Computed values

Q: What does DFT-PBEsol give for Ni substituting for Zn (next to 6 La and 3 Mg) in MgLaZn (P31m) (1 in 9)?
A: The density of states within about 0.4 eV of the Fermi energy is 0.842 states/eV per atom.

Task: estimate the DFT (r2SCAN) result for the neutral point defect V<sub>Rh</sub> (site 3 of 3) in Mo<sub>3</sub>Rh<sub>5</sub> (Amm2, no. 38) (periodic cell with 32 atoms).
Answer: density of states within about 0.4 eV of the Fermi energy 0.809 states/eV per atom

Task: estimate the DFT-PBEsol result for Te substituting for Sb (next to 1 Al and 3 In) in InAl5P4Sb2 (P3m1) (1 in 6).
Answer: density of states within about 0.4 eV of the Fermi energy 0.183 states/eV per atom

Q: What does DFT-PBEsol give for Sn substituting for Ta (site 3 of 3) in HfTa5C6 (C2/m) (1 in 15) (remark: doubtful)?
A: The density of states within about 0.4 eV of the Fermi energy is 0.268 states/eV per atom.

Q: What does hybrid DFT (HSE06) give for NaPt3O4 (Pm-3n)?
A: The density of states within about 0.4 eV of the Fermi energy is 0.114 states/eV per atom.

Q: What does r2SCAN-L give for Y<sub>2</sub>Zn<sub>4</sub>GaAl<sub>3</sub> (P-4m2, no. 115)?
A: The density of states within about 0.4 eV of the Fermi energy is 0.246 states/eV per atom.

Task: estimate the SCAN result for the point defect Mo<sub>In</sub> in Pd<sub>3</sub>In (Pm-3m, no. 221) (1/8 substitution).
Answer: density of states within about 0.4 eV of the Fermi energy 0.583 states/eV per atom

Q: What does DFT (r2SCAN) give for the neutral point defect V<sub>Y</sub> in YPd<sub>5</sub>Ga (P4/mmm, no. 123) (periodic cell with 28 atoms)?
A: The density of states within about 0.4 eV of the Fermi energy is 0.550 states/eV per atom.

Q: What does DFT-PBEsol give for the point defect In<sub>Au</sub> in A15 V<sub>3</sub>Au (1/8 substitution)?
A: The density of states within about 0.4 eV of the Fermi energy is 1.357 states/eV per atom.

Task: estimate the WC result for the neutral point defect V<sub>Zr</sub> in C15 ZrCo<sub>2</sub> (periodic cell with 24 atoms).
Answer: density of states within about 0.4 eV of the Fermi energy 1.389 states/eV per atom

Q: What does DFT-PBEsol give for the neutral point defect V<sub>Zn</sub> (next to 2 Pd and 10 Zn) in PdZn<sub>5</sub> (P-62m, no. 189) (periodic cell with 36 atoms)?
A: The density of states within about 0.4 eV of the Fermi energy is 0.275 states/eV per atom.

Task: estimate the DFT-PBEsol result for GdLaO<sub>2</sub> (R-3m, no. 166).
Answer: density of states within about 0.4 eV of the Fermi energy 0.515 states/eV per atom, spin polarization around the Fermi energy -25.92 % and maximum spin magnetic moment on a single atom 6.691 μB